Pt(CH3)2(CO)2 + SiH4 → Pt(SiH3)(CH3)(CO)2 + CH4 (silylation, gas phase); PW6B95-D3(BJ)//ωB97X-D3(BJ) (remark: not checked against measurements); ΔH_r(T = 298 K) -92.8 kJ mol⁻¹